DFT-r2SCAN run on CsVBr6 (cesium vanadium bromide) (space group No. 216) (remark: doubtful) finished: average electron effective mass = 1.87 m₀
GLLB-SC run on Zr3GeO8 (space group No. 121) (remark: doubtful) finished: average electron effective mass = 1.43 m₀
optB86b-vdW run on BI3 (space group No. 176), at 4 GPa finished: average electron effective mass = 0.84 m₀
TASK run on CAuClSe (space group No. 63) finished: average electron effective mass = 0.99 m₀
rMGGAC run on Na2MgI4 (space group Cmmm) finished: average electron effective mass = 0.58 m₀
MN15-L run on paraelectric PbBi2Ta2O9 finished: average electron effective mass = 0.45 m₀
r²SCAN+D4 run on HgO (space group P3221), -1.5% biaxial strain in the (10-10) plane finished: average electron effective mass = 1.85 m₀
r²SCAN+D3(BJ) run on Se (space group No. 148), at 1.5 GPa finished: average electron effective mass = 0.33 m₀
HSE06+D3 run on C18H8Se4 (space group No. 14) finished: average electron effective mass = 3.01 m₀
BEEF-vdW run on GaAl6P4As3 (space group No. 160) finished: average electron effective mass = 0.34 m₀
DFT-PBEsol run on CaLa2HfO6 (calcium lanthanum hafnium oxide) (space group No. 148) (remark: doubtful) finished: average electron effective mass = 3.34 m₀
DFT-r2SCAN run on BaYSe2Cl (space group No. 123) finished: average electron effective mass = 0.40 m₀
sX-LDA run on C10H8Br2Cl2N2Pd (space group P-1), at 2 GPa (remark: doubtful) finished: average electron effective mass = 4.76 m₀
DFT (LDA) run on Li2Lu2Pd2SiGe (space group No. 160) finished: average electron effective mass = 0.36 m₀
DFT-HSE06 run on BaTeWO6 (space group No. 143) finished: average electron effective mass = 1.56 m₀
DFT-PBEsol run on TiSi3O8 (space group No. 10), +1.5% (001) biaxial strain, out-of-plane dimension fixed finished: average electron effective mass = 1.07 m₀
mBJ run on ilmenite-type ZnSnO3 (space group R-3), -2% uniaxial strain along [0001] finished: average electron effective mass = 0.31 m₀
rVV10 run on C7H3ClN2O2 (space group No. 2) (remark: doubtful) finished: average electron effective mass = 7.44 m₀
r²SCAN+rVV10 run on GeSSe (space group No. 46), with the lattice vectors of SiSSe finished: average electron effective mass = 0.54 m₀
DFT-PBEsol run on Mg3SnSi2O8 (space group No. 12), -2% (100) biaxial strain finished: average electron effective mass = 2.06 m₀
DFT-PBEsol run on AgAlGeO4 (space group No. 82), -1.2% (001) biaxial strain finished: average electron effective mass = 0.69 m₀
GLLB-SC run on Al2SSe2 (space group No. 9), [001] axis strained uniaxially by +1% finished: average electron effective mass = 0.28 m₀
DFT-HSE06 run on Mg3Cd3S4Se2 (space group No. 156), -1.5% (0001) biaxial strain finished: average electron effective mass = 0.21 m₀
rVV10 run on InSbS3 (space group P3m1), on the lattice of InSbSe3 finished: average electron effective mass = 0.32 m₀
GLLB-SC run on ilmenite-type CaSnO3, +0.75% [0001]/[1-100] shear strain finished: average electron effective mass = 0.45 m₀
TASK run on MgPb2ZnSe4 (magnesium lead zinc selenide) (space group No. 82) finished: average electron effective mass = 0.50 m₀
vdW-DF3-opt2 run on K3SbO4 (space group No. 218) finished: average electron effective mass = 0.47 m₀
DFT (LDA) run on Rb2CaMgSb2 (rubidium calcium magnesium antimonide) (space group No. 115), with the lattice vectors of Rb2CaMgBi2 finished: average electron effective mass = 0.15 m₀
DFT-PBEsol run on RbTaP2O8 (space group C2/m), +1.5% uniaxial strain along [001], other dimensions held (remark: doubtful) finished: average electron effective mass = 1.19 m₀
DFT-r2SCAN run on CaTe2O5 (space group No. 15) finished: average electron effective mass = 0.93 m₀
v2-sregTM run on SOCl2 (space group P21/m) (remark: doubtful) finished: average electron effective mass = 2.38 m₀
DFT-r2SCAN run on GeSc2Te4 (space group No. 119) finished: average electron effective mass = 0.44 m₀